[WC] WMo in Pmmm, Zr substituting for W (Zr(W)) (next to 4 Mo and 4 W), dopant: Zr, 25%: density of states within about 0.4 eV of the Fermi energy = 0.522 states/eV per atom
[vdW-DF-cx] TaMo3S5Se3 in Pm, Cl substituting for S (Cl(S)) (site 3 of 5), dopant: Cl, 20% (remark: doubtful: the average over energy may be far from the value at the Fermi level itself, and can even change the other way): density of states within about 0.4 eV of the Fermi energy = 0.027 states/eV per atom